First-principles data

formula, space group, system, measured, theory, remark, result
LiTiRhPb, "F-43m, cubic", with the lattice vectors of LiZrRhPb, -, r2SCAN meta-GGA, without LO-TO splitting, highest phonon wavenumber at q = 0 (without LO–TO splitting) 342 1/cm
Fe2CoPd, "Cmmm, orthorhombic", -, -, DFT (PBEsol), -, compression modulus 205 GPa
Ba3LaO4, C2/m, "-4.5% biaxial strain in the (001) plane, other dimensions held", -, r2SCAN meta-GGA, -, density of states within about 0.2 eV of the Fermi energy 0.206 states/eV per atom; E_strain 57.76 meV per atom; average in-plane stress (tensile positive) -11.63 GPa
HgZn4Se3Te2, "Imm2, orthorhombic", -, -, MVS, -, calculated bandgap energy 1.8 eV
zinc-blende BP, "F-43m, cubic", -2% strain applied along the [110] axis, "unstrained BP (zincblende, F-43m): static permittivity 11 (300 K)", BLYP, -, static k value 9
Y2AgCu, P4/mmm, -, -, HSE06 hybrid DFT, -, formation energy per atom -0.3 eV/atom
NbMo3, "P4/mmm, tetragonal", -, -, DFT-LDA, -, lowest ω_opt(Γ) (< 0 if imaginary) 170.8 1/cm
InGa2AlP4, "P-42m, tetragonal", -, -, PBEsol+D3(BJ), -, calculated bandgap energy 1.4 eV